When triclinic TeSe3O (P1) is calculated with DFT-PBEsol, the G_H is 12.73 GPa, the Young's modulus (Voigt–Reuss–Hill average) is 30.29 GPa, the Hill-averaged Poisson ratio is 0.189, the polycrystalline longitudinal sound velocity is 2.514 km s⁻¹ and the aggregate shear-wave velocity V_S is 1.557 km s⁻¹.